Simulation summary

Formula, Space group, Case, Theory, Result, measured
zincblende gallium(III) nitride, -, -, WC, calculated band gap 1.7 eV, band gap = 3.3 eV (cubic)
N3TiZr2, "P63/mmc, No. 194", -, PET-OMAD-S (machine-learned potential), formation energy -1.7 eV/atom, -
RbCdYBr3Cl3, P1, -, HSE, volume 36 Å³/atom, -
AlF6Rh, "R-3, No. 148", +3% uniaxial strain along [1-100], GGA-PBEsol, volume 11 Å³/atom, -